Ba$_8$Ca$_3$O$_{24}$SrW$_4$ [No. 2] was studied in DFT (r2SCAN), where its density-of-states mass of conduction electrons equals 1.7 m0, its N$_C$ (300 K) equals 5.6e+19 per cm³, its energy separation to the next conduction band equals 0.01 eV, its m$_h$ equals 6.4 m0, its density of states effective mass of holes equals 8.2 m0 and its valence-band effective DOS at room temperature equals 5.9e+20 per cm³.
Co2Rh3Pt4 [C2/m] was studied in r2SCAN + spin-orbit coupling, where its magnetocrystalline anisotropy constant equals 2.86 MJ/m³, its magneto-crystalline anisotropy energy E$_{MCA}$ equals 1.1 meV per magnetic atom, its magnetic anisotropy field H$_K$ equals 9.2 T, its dimensionless magnetic hardness (κ) equals 2.42, its upper bound on (BH)_max equals 123 kJ/m³ and its spin-only magnetisation equals 0.78 T.
GeTe$_3$Zr [No. 62] was studied in r2SCAN+rVV10, where its per-atom electron population of the occupied Zr(4d) states equals 2.8, its VBM-referenced center of mass of the occupied Zr 4d partial DOS equals -2.87 eV, its per-atom electron population of the occupied Ge(4s) states equals 1.8, its VBM-referenced center of mass of the occupied Ge 4s partial DOS equals -7.50 eV, its per-atom electron population of the occupied Ge(4p) states equals 2.2 and its per-atom electron population of the occupied Te(5s) states equals 1.8.
Within r2SCAN+rVV10, La2NiBi4 [P-4m2] is found to have a mean atomic volume of 29.2 Å^3/atom.